Ni diffusion along the Σ5 (310)[001] symmetric tilt grain boundary in fcc Al by PBEsol (remark: the same calculation in r2SCAN missed its lab check) => migration barrier of the pair of substitutional Ni and a vacancy on Al sites (along [001]) 0.98 eV, migration barrier of the pair of substitutional Ni and a vacancy on Al sites (along [1-30]) 1.14 eV, migration barrier of the Ni interstitial or interstitialcy (along [001]) 0.92 eV, migration barrier of the Ni interstitial or interstitialcy (along [1-30]) 1.50 eV